1. a-P0.5Y0.5O1.45N0.36 in contact with 4H-SiC: dielectric-dependent PBE0 (remark: a learned potential made the glass) computed E_g (insulator) 6.55 eV
2. ScSi on AlAs(110): r²SCAN specific interface energy γ_i -0.0302 J/m^2
3. tetragonal CoPt(001)/tetragonal BaHfN2(001) junction: r2SCAN+rVV10 minimum interfacial distance 3.16 Å, interface dipole potential 2.99 eV
4. cubic TiW(100) [bcc (100)]/tetragonal NiSi3P4(100) junction: r2SCAN+rVV10 minimum interfacial distance 2.36 Å, interface dipole potential -1.44 eV
5. fcc Pt(110)/cubic antiperovskite Ca3PN(110): r2SCAN+rVV10 with HSE06 band edges (remark: this method failed a lab check: a barrier's change between two metals on one substrate) barrier height Φ_Bn 1.46 eV, barrier height Φ_Bp 0.162 eV
6. PbFCl-type BaHCl(101)/cubic Ge(110), lattice match 2: r2SCAN+rVV10 with HSE06 band edges valence band offset ΔE_v (positive if lower in Ge) -3.02 eV, conduction band offset ΔE_c (positive if lower in Ge) 0.741 eV
7. fcc Al(100)/zircon-type HfSiO4(110) junction: r2SCAN+rVV10 (remark: this method failed a lab check: work of separation) work of separation 0.841 J/m^2
8. InAs/GaSb heterojunction, (001) orientation, at the in-plane lattice constant of InAs0.3125P0.6875: HSE06 with spin–orbit coupling conduction band offset ΔE_c (positive if lower in InAs) 1.05 eV, valence band offset ΔE_v (positive if lower in GaSb) -0.661 eV, computed E_g(InAs) 0.318 eV, computed E_g(GaSb) 0.706 eV; vs observed: the interface of GaSb with InAs: conduction band offset = 0.88 eV (in size), valence band offset = 0.51 eV (GaSb's edge is the higher, (100) face, derived from measured 0.150 eV band overlap, superlattice optical absorption)
9. tetragonal Ti5Si4(100)/orthorhombic RuSb2(010) junction, lattice match 3: r2SCAN+rVV10 minimum interfacial distance 2.34 Å, interface dipole potential -0.848 eV
10. InGa2N3 in Cmc21, no. 36: an estimate of the branch point (r2SCAN) E_BP − E_VBM 1.71 eV
11. Ga0.875Al0.125N/Ga0.625Al0.375N heterojunction, (0001) orientation, at the in-plane lattice constant of GaN: HSE06 with spin–orbit coupling (remark: this method failed a lab check: barrier for holes) valence band offset ΔE_v (positive if lower in Ga0.625Al0.375N) 0.130 eV
12. MoSi2-type TaNi2(001)/rhombohedral BaNiF6(10-10): r2SCAN+rVV10 with HSE06 band edges (remark: this method failed a lab check: a barrier's change between two metals on one substrate) barrier height Φ_Bn 0.456 eV, barrier height Φ_Bp 3.53 eV